DFT results

At the PBE level, VWCAs (space group R3m, rhombohedral) shows a basal-plane ρλ of 14.38 10⁻¹⁶ Ω m² and a ρλ along the c-axis of 10.79 10⁻¹⁶ Ω m². At the PBEsol level, TaWN2 (space group P-6m2, hexagonal) shows a basal-plane ρλ of 8.424 10⁻¹⁶ Ω m² and a ρλ along the c-axis of 8.513 10⁻¹⁶ Ω m². According to PBEsol, NbC2 (space group P6/mmm, hexagonal) (cell parameters taken from NbB2) has a basal-plane ρλ of 4.283 10⁻¹⁶ Ω m² and a ρλ along the c-axis of 4.439 10⁻¹⁶ Ω m². At the PBE level, LiBi (space group P4/mmm, tetragonal) shows a basal-plane ρλ of 8.651 10⁻¹⁶ Ω m² and a ρλ along the c-axis of 15.54 10⁻¹⁶ Ω m².